Formula & System & Method & Remark & Result \\
\hline
P63/mmc Ti2AlN(10-10) on Pm-3m TiTc(110) & - & r2SCAN+rVV10 & - & ideal work of separation (W$_{sep}$) 2.85 J/m²; minimum interfacial distance 2.28 Å; work function difference (Ti$_2$AlN minus TiTc) -0.60 eV \\
TaS$_2$(0001) [P6$_3$/mmc]/MoTe$_2$(0001) [P6$_3$/mmc] interface & - & r2SCAN+rVV10 & this method failed a lab check: work of separation & ideal work of separation (W$_{sep}$) 0.35 J/m² \\
K(100) [Im$\bar{3}$m]/Ta$_5$N$_6$(10$\bar{1}$0) [P6$_3$/mcm] interface & - & r2SCAN+rVV10 & - & ideal work of separation (W$_{sep}$) 1.31 J/m²; minimum interfacial distance 2.57 Å; work function difference (K minus Ta$_5$N$_6$) -1.86 eV \\
GaTe on HfSSe & - & r2SCAN+rVV10 with HSE06 band edges & - & conduction band offset (GaTe relative to HfSSe) 1.195 eV \\
F-43m CdSe(110) on Pnma SrH2(011) & - & r2SCAN+rVV10 with HSE06 band edges & - & valence band offset (CdSe relative to SrH$_2$) 1.05 eV; conduction band offset (CdSe relative to SrH$_2$) -1.77 eV \\
Pm-3m YMg(100) on I-4 ZnGa2S4(100) & - & r2SCAN+rVV10 with HSE06 band edges & this method failed a lab check: a barrier's change between two metals on one substrate & electron injection barrier 1.17 eV; hole injection barrier 2.40 eV \\
Sc3Si5 on AlGaSb2(110) & - & r2SCAN meta-GGA & - & interface energy per unit area 0.50 J/m² \\
AlAs(110) [F$\bar{4}$3m]/Ga$_2$O$_3$(100) [C2/m] & - & r2SCAN+rVV10 with HSE06 band edges & - & valence band offset (AlAs relative to Ga$_2$O$_3$) 2.89 eV; conduction band offset (AlAs relative to Ga$_2$O$_3$) 0.70 eV \\
interface between Pd(111) and ZrSi$_2$(111) & - & r2SCAN+rVV10 & this method failed its lab check & separation work 4.12 J/m²; work of adhesion (lesser of the work of separation and twice the metal surface energy) 3.78 J/m²; wetting angle θ 0 deg \\
Ta$_2$C(01$\bar{1}$1) [P$\bar{3}$m1]/AgScO$_2$(0001) [R$\bar{3}$m] interface & - & r2SCAN+rVV10 & this method failed a lab check: work of separation & ideal work of separation (W$_{sep}$) 2.56 J/m² \\
VH$_2$(111) [Fm$\bar{3}$m]/Y$_5$Si$_3$(0001) [P6$_3$/mcm] interface & - & r2SCAN+rVV10 & - & ideal work of separation (W$_{sep}$) 1.61 J/m²; minimum interfacial distance 2.24 Å; work function difference (VH$_2$ minus Y$_5$Si$_3$) 2.14 eV \\
GaAs$_{0.8125}$Sb$_{0.1875}$/Zn$_{0.5625}$Cd$_{0.4375}$S grown on Ge(110) & - & HSE06 with spin–orbit coupling & - & valence band offset (GaAs$_{0.8125}$Sb$_{0.1875}$ relative to Zn$_{0.5625}$Cd$_{0.4375}$S) 1.807 eV; calculated bandgap of GaAs$_{0.8125}$Sb$_{0.1875}$ 1.043 eV; calculated bandgap of Zn$_{0.5625}$Cd$_{0.4375}$S 2.558 eV \\
CuAlTe$_2$(001) [I$\bar{4}$2d]/CdZnTe$_2$(001) [P$\bar{4}$m2] [zincblende (100)] & - & r2SCAN+rVV10 with dielectric-dependent hybrid r2SCAN band edges & not checked against measurements & valence band offset (CuAlTe$_2$ relative to CdZnTe$_2$) 0.46 eV; conduction band offset (CuAlTe$_2$ relative to CdZnTe$_2$) 0.88 eV \\
SrTl(110) [Pm$\bar{3}$m]/ScPtSb(110) [F$\bar{4}$3m] interface & - & r2SCAN+rVV10 & - & minimum interfacial distance 2.88 Å; interface dipole Δ -0.98 eV \\
Cl_i at the GaP/Si(001) heterointerface & 1.69×10¹⁴ atoms/cm² & HSE06 hybrid DFT & - & E(impurity at interface) − E(impurity in bulk Si) -0.05 eV \\
GaSb(110) [F$\bar{4}$3m]/AlInAs$_2$(100) [P$\bar{4}$m2] [zincblende (110)], coincidence cell 3 & - & HSE06 hybrid DFT & this method missed its lab check & valence band offset (GaSb relative to AlInAs$_2$) 0.84 eV; conduction band offset (GaSb relative to AlInAs$_2$) 0.08 eV \\